First-principles data

Compound, Case, Theory, Remark, "Segregation energy from the sixth atomic layer to the second atomic layer, negative if favourable [eV]", Segregation energy to the 4th atomic layer from the 6th (negative = energetically favored) [eV]
clean GaN(0001)-(2×2) surface with Ga adatoms, "neutral S atom on N's site, 1.05 nm² cell", HSE06-D3(BJ)//r2SCAN+rVV10, r2SCAN+rVV10 missed its lab check; may include the trapping of the dopant's carrier; the polar slab has an unscreened field, -1.79, -0.49
H-covered (000-1) surface of AlN, "neutral Ga atom on Al's site, H on three top atoms in four, 1.00 nm² cell", rev-vdW-DF2//r2SCAN+rVV10, r2SCAN+rVV10 missed its lab check, -0.07, -0.01